Computed values

Q: What does r²SCAN give for ScAl₃N₄ (space group #8) (on the lattice of GaAl3N4)?
A: The average electron effective mass is 1.10 m0.

Task: estimate the PBEsol result for InGa₄AlP₆ (space group #8).
Answer: a 20.23 angstrom, b-axis length 3.885 angstrom, lattice constant c 6.403 angstrom, crystallographic density Dx 4.003 g cm⁻³, average nearest-neighbour interatomic distance 2.366 angstrom and angle β between the conventional lattice vectors a and c 90.00 degrees

Q: What does EAM (force field) give for W4Mo (space group Fmmm) (-0.5% biaxial strain in the (100) plane)?
A: The volume is 15.7 Å³ per atom.

Q: What does PBEsol give for Ag₂In₂Bi (space group #8) (remark: doubtful)?
A: The a is 9.883 angstrom.

Task: estimate the LAK result for B2 CoAl (space group Pm-3m).
Answer: volume 11.5 Å³ per atom

Q: What does HSE06@PBE give for In₂Ga₂AlAs₅ (space group #8) (+1.5% uniaxial strain along [001])?
A: The calculated band-gap energy is 0.80 eV.

Task: estimate the PBEsol result for NiSe (space group #225).
Answer: bulk modulus B 133 GPa

Task: estimate the PBEsol result for Cu2O (space group Pn-3m) (-1.2% biaxial strain in the (111) plane).
Answer: a 4.248 angstrom, crystallographic density Dx 6.205 g cm⁻³, average nearest-neighbour interatomic distance 1.840 angstrom, minimum first-shell distance around O 1.839 angstrom, longest O–neighbour distance in the first coordination sphere 1.841 angstrom and strain component in the direction normal to (111) 2.298 %
Measurements on unstrained Cu2O (cubic, Pn-3m) find a = 4.26 Å and a density of 6 g/cm³ (298 K).